crystal	symmetry	method	result
C$_{20}$H$_{13}$IO$_2$S	P-1	r2SCAN+rVV10	electrons per atom (filled shells, S 3p) 2.7; band centre from the valence band top (filled shells, S 3p) -5.01 eV; electrons per atom (filled shells, I 5p) 4.9; band centre from the valence band top (filled shells, I 5p) -1.48 eV
Sr$_3$Y$_3$ScTe$_8$	R-3m	r2SCAN+rVV10	states at Fermi level with spin-orbit coupling 0.35 per eV per atom
VP4	C2/c	DFT (r2SCAN)	gap slope with pressure -62.8 meV/GPa; theoretical gap slope with log volume 4.92 eV; theoretical least direct gap slope with log volume 3.18 eV; log moment slope with log volume 2.24; hydrostatic bulk modulus 78.2 GPa
Ca$_2$Mn$_2$N$_3$	C2/m	DFT (r2SCAN)	elastic constant (C11) 198 GPa; elastic constant (C12) 51.3 GPa; elastic constant (C13) 61.5 GPa; elastic constant (C22) 207 GPa; elastic constant (C23) 62.6 GPa; elastic constant (C33) 224 GPa
SbSe	C2/m	r2SCAN+rVV10	states at the Fermi level per eV per atom of its element (Sb 5s) 0.011; states at the Fermi level per eV per atom of its element (Sb 5p) 0.070; states at the Fermi level per eV per atom of its element (Se 4p) 0.057
La$_3$Ni$_2$Si$_4$	C2/m	DFT (r2SCAN)	permittivity at 633 nm (ε1) 4.8; permittivity at 633 nm (ε2) 13
Sr2Au3Sn	Pmm2	DFT (r2SCAN)	colour CIELAB (L*) 73; colour CIELAB (a*) 6; colour CIELAB (b*) 0.00; colour CIELAB (C*) 6
La$_2$VN$_2$	C2/m	DFT (r2SCAN)	states at the Fermi level per eV per atom of its element (La 5d) 0.63; states at the Fermi level per eV per atom of its element (La 4f) 0.12; states at the Fermi level per eV per atom of its element (V 3d) 0.89; states at the Fermi level per eV per atom of its element (N 2p) 0.083